Computed values

* NiCl2 (10-14) surface, top Ni atom (originally bonded to 5 Cl) carrying 2 THF, cell area 1.44 nm²: r2SCAN+rVV10 Bader charge of the Ni atom 1.23 e, total Bader charge of the ligands 0.13 e, outward displacement of the Ni atom 1.00 Å, length of the Ni atom's shortest bond to the surface 2.34 Å, number of the Ni atom's remaining bonds to the surface 3